DFT results

* amorphous Si3N4 film surface with NH2 and NH site densities of 4.3 and 4.3 nm⁻², respectively, reaction N-H* + HfCp2Me2 → N-Hf(C5H5)2Me* + CH4 (HfCp2Me2 = bis(cyclopentadienyl)dimethylhafnium) at a full inhibitor layer of butanal (bound by butanal → C4H8O*; 0.9 per nm²), surface cell area 1.16 nm², p = 10 Pa: transition-state theory on r2SCAN+rVV10 (remark: not checked against measurements; its edge-sharing tetrahedra may be unusually reactive; one patch of a glass that a learned potential made; the slab has a lower form; with estimated vibrations) log10 of the net rate per site in s⁻¹, ignoring competing reactions (150 °C) -3.8, log10 of the net rate per site in s⁻¹, ignoring competing reactions (250 °C) -3.7, log10 of the net rate per site in s⁻¹, ignoring competing reactions (350 °C) -3.6
* bare W(110), reaction Hf(NMe2)4 → C8H23HfN4* + H* (by C-H scission; Hf(NMe2)4 = tetrakis(dimethylamido)hafnium) at a full inhibitor layer of bis(dimethylamino)dimethylsilane (bound by SiMe2(NMe2)2 → SiC4H12N* + C2H6N*; 1.3 per nm²), 1.48 nm² cell, gas at 10 Pa: transition-state theory on r2SCAN+rVV10 (remark: not checked against measurements; an unconfirmed saddle; assumes that the H is carried off; the inhibitors move aside, over an unknown barrier; with estimated vibrations) log10 of the net rate per site in s⁻¹, ignoring competing reactions (150 °C) -14.7, log10 of the net rate per site in s⁻¹, ignoring competing reactions (250 °C) -13.2, log10 of the net rate per site in s⁻¹, ignoring competing reactions (350 °C) -12.1
* a-HfO2 (6.7 OH/nm²), reaction O-H* + HfCp2Cl2 → O-Hf(C5H5)Cl2* + CpH (HfCp2Cl2 = dichlorobis(cyclopentadienyl)hafnium) at a full inhibitor layer of acetylacetone (enol) (bound by Hacac + OH* → C5H7O2* + H2O; 3.3 per nm²), less one molecule per cell,, surface cell area 1.19 nm², p = 10 Pa: transition-state theory on HSE06-D3(BJ)//r2SCAN+rVV10 (remark: not checked against measurements; from a constrained structure, not a true saddle; one patch of a glass that a learned potential made; with estimated vibrations) log10 of the net rate per site in s⁻¹, ignoring competing reactions (150 °C) -25.4, log10 of the net rate per site in s⁻¹, ignoring competing reactions (250 °C) -21.0, log10 of the net rate per site in s⁻¹, ignoring competing reactions (350 °C) -18.0
* a-SiO2 (4.1 OH/nm²), reaction O-[C4H12NSi]* + Ti(NMe2)4 → O-Ti(NMe2)3* + [C4H12NSi]NMe2 (Ti(NMe2)4 = tetrakis(dimethylamido)titanium) at a full inhibitor layer of bis(dimethylamino)dimethylsilane (bound by SiMe2(NMe2)2 + H* → SiC4H12N* + C2H7N; 2.1 per nm²), less one molecule per cell,, surface cell area 1.45 nm², p = 10 Pa: transition-state theory on rev-vdW-DF2//r2SCAN+rVV10 (remark: not checked against measurements; a higher saddle may lie on the way; an unconfirmed saddle; one patch of a glass that a learned potential made; the reference layer relaxed to a lower form; the slab has a lower form; with estimated vibrations) log10 of the net rate per site in s⁻¹, ignoring competing reactions (150 °C) -14.5, log10 of the net rate per site in s⁻¹, ignoring competing reactions (250 °C) -12.4, log10 of the net rate per site in s⁻¹, ignoring competing reactions (350 °C) -10.9
* bare ruthenium(0001), reaction Hf(NMe2)4 → C8H23HfN4* + H* (by C-H scission; Hf(NMe2)4 = tetrakis(dimethylamido)hafnium) at a full inhibitor layer of benzaldehyde (bound by benzaldehyde → C7H5O* + ½ H2; 2.5 per nm²), surface cell area 1.57 nm², p = 10 Pa: transition-state theory on optB88-vdW//r2SCAN+rVV10 (remark: not checked against measurements; assumes that the H is carried off; the inhibitors move aside, over an unknown barrier; with estimated vibrations) log10 of the net rate per site in s⁻¹, ignoring competing reactions (150 °C) 2.6, log10 of the net rate per site in s⁻¹, ignoring competing reactions (250 °C) 0.8, log10 of the net rate per site in s⁻¹, ignoring competing reactions (350 °C) -0.4
* a-Al2O3 (7.2 OH/nm²), reaction O-[C2H6ClSi]* + MoO2Cl2 → O-MoOCl2(O[C2H6ClSi])* at a full inhibitor layer of dichlorodimethylsilane (bound by SiMe2Cl2 + H* → SiC2H6Cl* + HCl; 3.6 per nm²), less one molecule per cell,, surface cell area 1.11 nm², p = 10 Pa: transition-state theory on r2SCAN+rVV10 (remark: not checked against measurements; one patch of a glass that a learned potential made; the product can fall back, so it assumes a further step that takes 1 s; the slab has a lower form; with estimated vibrations) log10 of the net rate per site in s⁻¹, ignoring competing reactions (250 °C) -4.1, log10 of the net rate per site in s⁻¹, ignoring competing reactions (400 °C) -6.3, log10 of the net rate per site in s⁻¹, ignoring competing reactions (550 °C) -7.7
* bare TiN(100), reaction [C5H9O2]* + MoCl5 → Cl* + [C5H9O2]MoCl4* at a full inhibitor layer of pivalic acid (bound by tBuCOOH → C5H9O2* + ½ H2; 3.9 per nm²), less one molecule per cell,, 1.78 nm² cell, gas at 10 Pa: transition-state theory on r2SCAN+rVV10 (remark: not checked against measurements; each molecule is taken to wait as the bound ion; from a constrained structure, not a true saddle; the adsorbed precursor is ionized, so this holds only at about one per cell; the final products' energy is unknown; with estimated vibrations) log10 of the net rate per site in s⁻¹, ignoring competing reactions (250 °C) -12.7, log10 of the net rate per site in s⁻¹, ignoring competing reactions (400 °C) -8.2, log10 of the net rate per site in s⁻¹, ignoring competing reactions (550 °C) -7.0
* bare copper(111), reaction [CH3S]* + Ru(EtCp)2 → EtCp* + [CH3S]Ru(EtCp)* (Ru(EtCp)2 = bis(ethylcyclopentadienyl)ruthenium) at a full inhibitor layer of methanethiol (bound by MeSH → CH3S* + ½ H2; 6.1 per nm²), surface cell area 1.48 nm², p = 10 Pa: transition-state theory on rev-vdW-DF2//r2SCAN+rVV10 (remark: not checked against measurements; a lower path may exist; a product has no bond to the surface, and might desorb; from a constrained structure, not a true saddle; the product can fall back, so it assumes a further step that takes 1 s; the separated products may be too high; with estimated vibrations) log10 of the net rate per site in s⁻¹, ignoring competing reactions (150 °C) -24.9, log10 of the net rate per site in s⁻¹, ignoring competing reactions (250 °C) -22.6, log10 of the net rate per site in s⁻¹, ignoring competing reactions (350 °C) -21.0
* bare Mo(110), reaction MoOCl4 → MoOCl3* + Cl* at a full inhibitor layer of acetic acid (bound by AcOH → C2H3O* + O* + ½ H2; 3.9 per nm²), 1.54 nm² cell, gas at 10 Pa: transition-state theory on r2SCAN+rVV10 (remark: not checked against measurements; from a constrained structure, not a true saddle; other bonds change too; with estimated vibrations) log10 of the net rate per site in s⁻¹, ignoring competing reactions (250 °C) 4.2, log10 of the net rate per site in s⁻¹, ignoring competing reactions (400 °C) 4.1, log10 of the net rate per site in s⁻¹, ignoring competing reactions (550 °C) 4.1